Crystal, Symmetry, Case, Theory, Remark, Result
YB6, No. 221, "(110) surface plane, 5.8-Å-thick slab", PBEsol, -, density of states within about 0.2 eV of the Fermi level 0.319 states/eV per atom
PdCuZnAl, No. 99, "(110) surface plane, 8.6-Å-thick slab", HISS, -, density of states within about 0.2 eV of the Fermi level 0.248 states/eV per atom
BaNb4O6, No. 65, -, r2SCAN, -, lattice constant a 5.928 Å; lattice constant b 5.929 Å; lattice constant c 8.216 Å
TaNb6Ru7, No. 2, -, HSE06, -, density of states within about 0.4 eV of the Fermi level 0.246 states/eV per atom
Ta3B2, No. 127, -, HSE06, -, density of states within about 0.2 eV of the Fermi level 0.221 states/eV per atom
Li3Cu2O4, No. 12, -, BEEF-vdW, -, net magnetic moment 0.11 μB per atom
TiMo2AlC2, P63/mmc, -, PET-OMat-S (machine-learned potential), -, bulk modulus 211 GPa
Rb2TiBr2Cl4, No. 139, -, HSE06, -, density 3.121 g/cm³; mean distance to the nearest neighbour 2.667 Å; lattice constant a 7.299 Å; lattice constant c 10.39 Å; mean distance from Br to its nearest neighbour 2.524 Å; mean distance from Cl to its nearest neighbour 2.331 Å
Rb2ScAgF6, No. 139, -, HSE12s, -, calculated widest gap near the Fermi level 5.587 eV; calculated gap between filled and empty levels 5.587 eV
Sr2ZrO4, No. 55, "(010) surface plane, 10.2-Å-thick slab", r2SCAN, -, ionization potential 4.56 eV
CaTiF6, No. 12, "Y-on-Ca substitution, 1-in-4 replacement", WC, -, substitution energy -0.47 eV
Fe4Pt2Ni, I4mm, -, PBEsol, -, volume 12.2 Å³ per atom
Mg14ZnGa, P-6m2, -, WC, -, density of states within about 0.4 eV of the Fermi level 0.364 states/eV per atom
Mg8Au3Bi2, Cmmm, "neutral Mg vacancy (11-fold site), 26-atom cell", r2SCAN, -, density of states within about 0.4 eV of the Fermi level 0.301 states/eV per atom
Mo3VS4Te4, No. 44, "neutral vacancy on the Mo sublattice (4-fold site), 24 atoms/cell", HSEsol, -, density of states within about 0.4 eV of the Fermi level 0.174 states/eV per atom
TiSiC2, No. 115, "(100) surface plane, 14.3-Å-thick slab", HSE06, -, ionization potential 4.78 eV
YCuSi, P4/nmm, "Ga substituting for Si, 1 in 8", r2SCAN+rVV10+SOC, -, density of states within about 0.4 eV of the Fermi level 0.381 states/eV per atom
rhombohedral BiAlO3, R3c, "Cu substituting for Al, 1 in 8", HLE17, -, net spin moment of the cell 2.002 μB; largest spin moment on one atom 0.797 μB
NiGeP3, Cc, "(010) surface, 21.1 Å film", HISS, doubtful: it includes the strain energy of another functional's geometry, surface energy 0.66 J/m²
RbAg3Se2, No. 164, "S-on-Se substitution, 1-in-12 replacement", HSE06, doubtful: it includes the strain energy of another functional's geometry, substitution energy 0.12 eV
YRuP, No. 189, "neutral vacancy on the Ru sublattice, 27-atom cell, chemical potentials of the pure elements", vdW-DF3-opt1, doubtful: it includes the strain energy of another functional's geometry, formation energy 1.00 eV
Fr2WOCl5, No. 107, -, r2SCAN, -, lattice constant a 7.246 Å; lattice constant c 10.78 Å; density 4.830 g/cm³; mean distance to the nearest neighbour 2.537 Å; shortest distance between two atoms 1.703 Å
Mg2Y3In, P-3m1, -, r2SCAN+SOC, -, density of states within about 0.2 eV of the Fermi level 0.801 states/eV per atom
RbSO2H, No. 12, "neutral vacancy on the Rb sublattice (5-fold site), 40 atoms/cell", BEEF-vdW, -, net spin moment of the cell 0.986 μB; largest spin moment on one atom 0.446 μB
CaYO2Cl, No. 12, "Br-on-Cl substitution, 1-in-6 replacement", HSE06, -, substitution energy 0.40 eV
ZrNiB4, No. 65, "Pt-on-Ni substitution, 1-in-4 replacement", MS-PBEl, -, density of states within about 0.4 eV of the Fermi level 0.292 states/eV per atom
TiFe2Ir, No. 216, "neutral vacancy on the Ti sublattice, 32 atoms/cell", PBEsol, -, mean outward shift of the defect site's first shell of neighbours -0.067 Å; largest shift of a host atom 0.084 Å
Y6NiSn2, No. 189, "Pb-on-Sn substitution, 1-in-6 replacement", vdW-DF2, doubtful: it includes the strain energy of another functional's geometry, substitution energy 0.35 eV
Ca2Au3InAl4, No. 115, -, r2SCAN, -, density of states within about 0.4 eV of the Fermi level 0.376 states/eV per atom
BaSrW2O8, No. 82, -, PBEsol, -, mean electronic relative permittivity 3.610; long-wavelength refractive index (mean over directions) 1.900; birefringence (extraordinary less ordinary index) 0.008
Zr3Ag3S8, No. 166, -, HSE06, -, density of states within about 0.4 eV of the Fermi level 0.252 states/eV per atom
CaAuAs, No. 186, "(11-20) surface plane, 8.8-Å-thick slab", HISS, doubtful: it includes the strain energy of another functional's geometry, surface energy 0.81 J/m²